Computed values

* Sr2HgP2 (Cmc21), Te substituting for P (8-fold site), 1 in 12: r²SCAN computed widest DOS gap near the Fermi level E_F 0.725 eV, computed gap between the highest occupied and lowest unoccupied levels 0.000 eV